formula	space group	functional	result
ZnInAlS4	I-4	r²SCAN	Al–S nearest-neighbor distance 2.26 Å; Zn–S nearest-neighbor distance 2.34 Å; In–S nearest-neighbor distance 2.48 Å
CaEuP₂O₇	P1̄	r²SCAN	Eu 5d orbital occupancy per atom 0.7; Eu 5d-band center vs. VBM (occupied states) -7.72 eV; Eu 4f orbital occupancy per atom 7.0; Eu 4f-band center vs. VBM (occupied states) -0.06 eV; P 3p orbital occupancy per atom 1.0; P 3p-band center vs. VBM (occupied states) -9.45 eV
Ba₂Sr₃Al₉	R3̄m	r²SCAN	real part of the dielectric constant at a wavelength of 633 nm 2.4; dielectric loss factor ε″ at 633 nm wavelength 22
C₁₄H₁₅N₅O₄	P1̄	r2SCAN+rVV10	mean C Bader volume 9.1 Å³; mean H Bader volume 5.9 Å³; mean O Bader volume 16.0 Å³; mean N Bader volume 12.0 Å³
Na₃FeO₃	Cc	r2SCAN+U	electron effective mass along a direction 25° from the reciprocal axis c* 0.55 mₑ; m_e*[010] 0.59 mₑ; electron effective mass at 7° from [101̄] 0.60 mₑ
LaAuIn5	P4/mmm	r²SCAN	average Bader charge of La 1.27 e; average Bader charge of Au -1.12 e; average Bader charge of In -0.03 e
KAg₃VTe₄	R3m	r2SCAN+rVV10	magnitude of m_s(V) with SOC 1.45 μB; total spin moment M_spin with spin–orbit coupling (SOC) 1.03 μB per formula unit
Ba₂SrB₂S₆	C2/m	r2SCAN+rVV10	Pugh ratio (K/G) 2.61; longitudinal elastic wave velocity (v_l) 4.30 km s⁻¹; shear sound velocity 2.17 km s⁻¹; average sound speed v_avg 2.43 km s⁻¹; T_D 248 K; minimum phonon thermal conductivity 0.56 W/m-K
SrRh₄P₃	P4/mmm	r²SCAN	modulus of rigidity 64.0 GPa; elastic modulus 164 GPa; lateral contraction ratio ν 0.28; mass per unit volume 7.39 g/cm³; bulk modulus under hydrostatic loading 112 GPa; universal anisotropic index 1.5
IrBr₂Cl	C2/m	HSE06	computed electronic band gap 2.9 eV
Lu₂Ni₃Si₅	Ibam	r²SCAN	bulk modulus B 149 GPa
C15H18O4S	P-1	r2SCAN+rVV10	formation energy -0.2 eV per atom
Y₅ZnSi₂	I4/mcm	r²SCAN	Si–Si nearest-neighbor distance 2.59 Å; Y–Si nearest-neighbor distance 2.97 Å; Y–Zn nearest-neighbor distance 3.17 Å
VAl₈	I4/mmm	r²SCAN	mean V Bader volume 14.0 Å³; mean Al Bader volume 15.9 Å³
MoMn₂B₄	Immm	r²SCAN	interband imaginary permittivity ε″ at 3 eV 15; interband imaginary permittivity ε″ at 5 eV 9.7
Y₂Bi₂O	C2/m	r2SCAN+rVV10	D(E_F) with spin-orbit interaction 0.27 per eV per atom